formula	case	theory	remark	result
amorphous Si2N2O with 1.7 NH2, 3.4 OH and 3.4 NH per nm²	etch step (*NH)2(*O)SiF + HF(g) → (*NH)(*O)SiF2 + *NH2 (HF breaking the Si-N back bond), at the Si that starts bonded to F at 1.59, O at 1.64, N at 1.69 and N at 1.71 Å, whose 1.71 Å bond breaks, 1.18 nm² cell	rev-vdW-DF2//r2SCAN+rVV10	not checked against measurements; one patch of a glass that a learned potential made; one site of one small amorphous model; the surface is metastable, as it has a lower form	initial-state adsorption energy E<sub>ad</sub> (negative for binding) -0.63 eV
gaseous ZrHF	name: fluorohydridozirconium	PBE0-D3(BJ)//ωB97X-D3(BJ)	the singlet is spin-contaminated, so the true gap is probably about twice this	ΔE<sub>elec</sub>(singlet − triplet) 0.18 eV